{"compound": "ZrO2", "space_group": "P42/nmc", "system": "Ag on Zr's site", "method": "DD-RSH-CAM", "displacement of the Ag atom from the lattice site (charge +1) [Å]": 0.29}